Simulation summary

* ZnBaPF (100) surface (P4/nmm), 8.3-Å-thick slab: DFT (PBE) theoretical minimum direct band gap 1.195 eV
* InScY₂Ba₄Se₁₀ (Cm): DFT (LDA) (remark: doubtful: it includes the strain energy of another functional's geometry) formation energy per atom -1.78 eV per atom
* Si3Ge3N8 (Pm), neutral N vacancy (site 5 of 8), 28-atom cell, from the pure elements: MACE-MPA-0 (machine-learned potential) formation energy 2.10 eV
* ordered CdSe₀.₅S₀.₂₅Te₀.₂₅ (Pm): hybrid DFT (HSE06) theoretical VBM–CBM gap 1.40 eV
* InBPAs (P3m1), S-on-As substitution, 1 out of 9: DFT (PBEsol) electronic DOS in a window of about ±0.4 eV centered on the Fermi energy 0.127 states/eV per atom
* Cd2HgSTe2 (Imm2), (010) surface, 4.5 Å film: DFT (r2SCAN) ionization energy 5.53 eV
* Si2N2O (Cmc21): PBE0@PBE theoretical largest gap near EF 7.337 eV, theoretical HOMO-LUMO gap 7.337 eV
* ordered Cd₀.₄Zn₀.₆S₀.₈Se₀.₂ (Cm), neutral Cd vacancy defect (site 2 of 2), 30 atoms per supercell: DFT (PBE) mean outward relaxation of the nearest neighbours around the defect -0.174 Å, maximum change in position of a host atom 0.188 Å
* B₄N₃P (R3̄m), nanosheet, 3L: PBE+D3(BJ) cleaving energy 0.31 J m⁻²
* CdP₂ (cadmium diphosphide) (Pna2₁), (010)-oriented surface, 5.5-Å-thick slab: HSE06@PBE ionization energy 4.84 eV
* ordered ZnS₀.₅Se₀.₅ (112̄0) surface (P3m1), 5.9-Å-thick slab: HSE06+D3(BJ)-ATM theoretical minimum direct band gap 3.398 eV
* ordered MoSi₀.₅Ge₀.₅ (100) surface (P2₁), 4.9-Å-thick slab: DFT (PBEsol) (remark: doubtful: it includes the strain energy of another functional's geometry) surface formation energy 2.02 J m⁻²
* α-cristobalite silicon(IV) oxide (100) surface, 5.1-Å-thick slab: DFT (PBE) E_vac − E_CBM 2.82 eV [experiment: SiO2 (phase not stated): electron affinity 0.9 eV]
* alpha-Ta2C (P-3m1), (10-10) surface, 10.8 Å film: DFT (PBE) ⟨dNN⟩ 2.161 Å, film thickness t from the outermost nuclear positions 9.467 Å, minimum atomic pair distance r_min 2.105 Å
* Al₅Ni₃ (C2/m): DFT (PBEsol) cell parameter a 9.319 Å, unit cell dimension b 5.416 Å, length of lattice vector c 4.399 Å, conventional-cell β 111.4 degrees
* ordered W₀.₂₅Mo₀.₇₅S₁.₅Se₀.₅ (Cm), neutral S vacancy defect (site 5 of 6), 24 atoms per supercell: PBE0 theoretical largest gap near EF 1.369 eV, theoretical HOMO-LUMO gap 1.369 eV